{"compound": "Bi2Te2Se", "space_group": "R-3m, #166", "method": "HSE06+D3", "magnetic moment per atom [μB/atom]": 0.0}
{"compound": "chalcopyrite ZnGeAs2", "observed": "band gap 1.15 eV (chalcopyrite, at Γ), band gap 1.16 eV (chalcopyrite)", "method": "HSE06", "calculated direct band gap [eV]": 1.04, "bandgap calculated with spin–orbit coupling (SOC) [eV]": 0.95}
{"compound": "Zr2Nb2C3", "space_group": "P4/mmm", "method": "r2SCAN", "heat of formation [eV atom⁻¹]": -0.6}
{"compound": "Ti3Sn2O10", "space_group": "P-42_1m, #113", "method": "HSE06", "calculated direct band gap [eV]": 3.54, "bandgap calculated with spin–orbit coupling (SOC) [eV]": 3.54}
{"compound": "Sc5Se8", "space_group": "C2/m", "method": "r2SCAN+rVV10, with independent particles", "extinction coefficient k of the film at 193 nm": 1.61, "film RI at 193 nm": 1.47}
{"compound": "cotunnite-type CaH2", "method": "r2SCAN, harmonic", "softest optical mode frequency at the Γ point (r2SCAN, negative for an unstable mode) [cm-1]": 123, "r2SCAN wavenumber of the highest optical mode at Γ excluding the non-analytical term [cm-1]": 1168, "r2SCAN frequency of the softest cell-doubling mode (imaginary shown as negative) [cm-1]": 86, "wavenumber of the largest imaginary mode at the r²SCAN level (written as negative, 0 if absent) [cm-1]": 0, "highest phonon frequency calculated with r2SCAN [cm-1]": 1204, "average phonon frequency (r2SCAN) [cm-1]": 647}
{"compound": "orthorhombic ZnSnN2", "space_group": "Pna21", "method": "r2SCAN+rVV10", "atomic volume [A^3/atom]": 13}
{"compound": "ZrTe3", "space_group": "P2_1/m, #11", "method": "r2SCAN+rVV10", "spin polarization of the current (negative for minority spin) [%]": 0.00, "root-mean-square Fermi speed ⟨v_F²⟩^(1/2) [10⁵ m/s]": 6.33, "min. plasma freq. over all directions [eV]": 0.73, "resistivity–MFP product [10⁻¹⁶ Ω m²]": 32.8, "minimum ρλ over the transport axes [10⁻¹⁶ Ω m²]": 15.2, "ρλ figure of merit along the least favorable axis [10⁻¹⁶ Ω m²]": 338.9}